Computed values

scalar-relativistic r²SCAN predicts that an isolated pair of neutral Rh and I atoms (lowest electronic state found, relative to the separate atoms) (remark: not checked against measurements) has an interaction potential at an internuclear distance of 1.4 Å of 44.68 eV, an interaction potential at an internuclear distance of 1.5 Å of 27.60 eV, an interaction potential at an internuclear distance of 1.6 Å of 16.53 eV, an interaction potential at an internuclear distance of 1.8 Å of 4.657 eV, an interaction potential at an internuclear distance of 2 Å of -0.279 eV and an interaction potential at an internuclear distance of 2.2 Å of -2.213 eV.
scalar-relativistic LDA predicts that a single gas-phase pair of neutral Al and Rh atoms (lowest state found, referenced to the free atoms) (remark: not checked against measurements) has an interaction potential at an internuclear distance of 1.8 Å of -3.298 eV and an interaction potential at an internuclear distance of 2 Å of -4.460 eV.
scalar-relativistic MP2 gives a single gas-phase pair of neutral N and Te atoms (lowest state found, referenced to the free atoms) (remark: not checked against measurements) an interaction potential at an internuclear distance of 0.15 Å of 11839.3 eV, an interaction potential at an internuclear distance of 0.2 Å of 6854.3 eV, an interaction potential at an internuclear distance of 0.25 Å of 4242.0 eV, an interaction potential at an internuclear distance of 0.3 Å of 2789.0 eV, an interaction potential at an internuclear distance of 0.35 Å of 1939.7 eV and an interaction potential at an internuclear distance of 0.4 Å of 1405.0 eV.
scalar-relativistic LDA predicts that a single gas-phase pair of neutral Co and Rb atoms (lowest state found, referenced to the free atoms) (remark: not checked against measurements) has an interaction potential at an internuclear distance of 0.25 Å of 10190.3 eV, an interaction potential at an internuclear distance of 0.3 Å of 6742.1 eV, an interaction potential at an internuclear distance of 0.35 Å of 4458.4 eV, an interaction potential at an internuclear distance of 0.4 Å of 3069.6 eV, an interaction potential at an internuclear distance of 0.45 Å of 2199.7 eV and an interaction potential at an internuclear distance of 0.5 Å of 1608.8 eV.
scalar-relativistic ωB97M-V predicts that a single gas-phase pair of neutral Rb and Zr atoms (lowest state found, referenced to the free atoms) (remark: not checked against measurements) has an interaction potential at an internuclear distance of 2.2 Å of 2.092 eV, an interaction potential at an internuclear distance of 2.4 Å of 0.890 eV, an interaction potential at an internuclear distance of 2.6 Å of 0.268 eV, an interaction potential at an internuclear distance of 2.8 Å of -0.108 eV and an interaction potential at an internuclear distance of 3 Å of -0.343 eV.
scalar-relativistic LDA predicts that a single gas-phase pair of neutral P and Pb atoms (lowest state found, referenced to the free atoms) (remark: not checked against measurements; lacks spin-orbit coupling, which matters here) has an interaction potential at an internuclear distance of 1.6 Å of 8.045 eV, an interaction potential at an internuclear distance of 1.8 Å of 0.615 eV, an interaction potential at an internuclear distance of 2 Å of -2.458 eV and an interaction potential at an internuclear distance of 2.2 Å of -3.419 eV.
scalar-relativistic r²SCAN predicts that a single gas-phase pair of neutral Sr and Tc atoms (lowest state found, referenced to the free atoms) (remark: not checked against measurements) has an interaction potential at an internuclear distance of 0.3 Å of 9962.0 eV, an interaction potential at an internuclear distance of 0.35 Å of 6704.4 eV, an interaction potential at an internuclear distance of 0.4 Å of 4760.2 eV, an interaction potential at an internuclear distance of 0.45 Å of 3381.2 eV, an interaction potential at an internuclear distance of 0.5 Å of 2415.1 eV and an interaction potential at an internuclear distance of 0.6 Å of 1336.2 eV.
scalar-relativistic Hartree-Fock gives a single gas-phase pair of neutral Cl and Ca atoms (lowest state found, referenced to the free atoms) (remark: not checked against measurements) an interaction potential at an internuclear distance of 1 Å of 89.60 eV, an interaction potential at an internuclear distance of 1.1 Å of 61.29 eV, an interaction potential at an internuclear distance of 1.2 Å of 43.26 eV, an interaction potential at an internuclear distance of 1.3 Å of 30.83 eV, an interaction potential at an internuclear distance of 1.4 Å of 21.69 eV and an interaction potential at an internuclear distance of 1.5 Å of 14.39 eV.
scalar-relativistic ωB97M-V gives an isolated pair of neutral B and Ag atoms (lowest electronic state found, relative to the separate atoms) (remark: not checked against measurements) an interaction potential at an internuclear distance of 1.5 Å of 1.545 eV, an interaction potential at an internuclear distance of 1.6 Å of 0.142 eV and an interaction potential at an internuclear distance of 1.8 Å of -1.301 eV.
scalar-relativistic CCSD(T) gives a single gas-phase pair of neutral As and I atoms (lowest state found, referenced to the free atoms) (remark: not checked against measurements) an interaction potential at an internuclear distance of 1.4 Å of 40.51 eV, an interaction potential at an internuclear distance of 1.5 Å of 26.70 eV, an interaction potential at an internuclear distance of 1.6 Å of 17.09 eV, an interaction potential at an internuclear distance of 1.8 Å of 5.888 eV, an interaction potential at an internuclear distance of 2 Å of 0.762 eV and an interaction potential at an internuclear distance of 2.2 Å of -1.373 eV.
scalar-relativistic ωB97M-V gives an isolated pair of neutral N and Hg atoms (lowest electronic state found, relative to the separate atoms) (remark: not checked against measurements) an interaction potential at an internuclear distance of 0.2 Å of 8792.2 eV, an interaction potential at an internuclear distance of 0.25 Å of 5451.4 eV, an interaction potential at an internuclear distance of 0.3 Å of 3553.1 eV, an interaction potential at an internuclear distance of 0.35 Å of 2390.0 eV, an interaction potential at an internuclear distance of 0.4 Å of 1667.6 eV and an interaction potential at an internuclear distance of 0.45 Å of 1200.9 eV.
scalar-relativistic ωB97M-V predicts that a single gas-phase pair of neutral H and S atoms (lowest state found, referenced to the free atoms) (remark: not checked against measurements) has an interaction potential at an internuclear distance of 0.05 Å of 3331.4 eV, an interaction potential at an internuclear distance of 0.07 Å of 2141.2 eV, an interaction potential at an internuclear distance of 0.1 Å of 1286.6 eV, an interaction potential at an internuclear distance of 0.125 Å of 908.9 eV, an interaction potential at an internuclear distance of 0.15 Å of 671.8 eV and an interaction potential at an internuclear distance of 0.2 Å of 405.2 eV.